Calculated properties

We ran r²SCAN+rVV10 on the (101) surface of Mg2 Se1 Te1 [I4̄2d, no. 122] (outermost layer half a plane of Te, subsurface Mg, from the bulk band edges) and found that its electron affinity χ is 3.4 eV. When Be on C's site next to Ge on C's site in C [Fd-3m] is calculated with r²SCAN, the complex binding energy (positive if bound) for Be_C× + Ge_C× → (Be_C–Ge_C)× is 2.97 eV, the complex binding energy (positive if bound) for Be_C′ + Ge_C× → (Be_C–Ge_C)′ is 0.63 eV and the complex binding energy (positive if bound) for Be_C′′ + Ge_C× → (Be_C–Ge_C)′′ is -1.34 eV. When the (110) surface of As2 B1 Rb3 [C2/c, no. 15] (outermost layer RbAs, subsurface Rb, from the bulk band edges) is calculated with r²SCAN+rVV10, the E_vac − E_VBM is 3.0 eV. When the (001) surface of La1 Mg4 Rh1 [Pmma, no. 51] (outermost layer Rh, subsurface 2 Mg) is calculated with r²SCAN, the electron work function is 3.7 eV. When S replacing O in monoclinic HfO₂ [P2₁/c, no. 14] is calculated with HSE (remark: S_O(+8) may not be converged), the metastable (8+/7+) level relative to the valence band maximum is 1.33 eV and the metastable (8+/7+) level's depth below the conduction band minimum is 4.35 eV. When the (101̄0) surface of Hf1 Sn2 [P6₂22, no. 180] (outermost layer half a plane of Hf, subsurface 2 Sn) is calculated with r²SCAN, the electron work function is 4.0 eV. When the (101̄1) surface of Ba3 Ca1 O6 Ru1 [R3̄c, no. 167] (outermost layer O, subsurface BaCa, from the bulk band edges) is calculated with HSE, the electron affinity χ is 0.9 eV. When the (102) surface of LaZn2PN4 [I-42m] (ending in N over N and LaZn2P) is calculated with r²SCAN, the surface LUMO depth below the bulk conduction band minimum is 0.18 eV and the scalar surface stress ½ Tr f (positive if tensile) is -0.3 N/m. We ran r²SCAN on the (010) surface of BaMg2Ti2O7 [Imm2] (ending in BaO over TiO2, from the bulk band edges) and found that its electron affinity χ is 0.7 eV. When the (010) surface of M'-YbTaO₄ (outermost layer 2 O, subsurface Yb, from the bulk band edges) is calculated with HSE, the E_vac − E_VBM is 8.8 eV. We ran r²SCAN+rVV10 with HSE06 band edges on O vacancy in C6H7BrO3 [P212121] (site 4a at 0.18 0.53 0.74, in equilibrium with the phases into which the crystal would decompose) (remark: Its formation energy is below zero at every Fermi level, so either the crystal takes up this defect in bulk, or a competing phase that would limit it isn't listed) and found that its E_form at the VBM (q = 0) is -1.23 eV and its E_form at the VBM (q = -1) is 4.49 eV. When C replacing P in skutterudite IrP₃ (in the growth limit that most favours this defect) is calculated with r²SCAN with HSE06 band edges, the formation energy (E_F = E_g/2) is 2.27 eV.